Q: What does MACE-MPA-0 (machine-learned potential) give for the lead zinc telluride Pb6ZnTe7 (I4/mmm, tetragonal)?
A: The bulk modulus K is 29 GPa.

Task: estimate the PET-OMat-S (machine-learned potential) result for the magnesium cadmium mercury sulfide Mg3Cd2HgS6 (P3m1, trigonal).
Answer: bulk modulus K 53 GPa

Q: What does GGA-PBEsol give for Mo6As5P (P-62m)?
A: The bulk modulus K is 207 GPa.

Task: estimate the GGA-PBEsol result for the Sc-Mg-Zn compound Sc2MgZn (P4/mmm, tetragonal).
Answer: bulk modulus K 61 GPa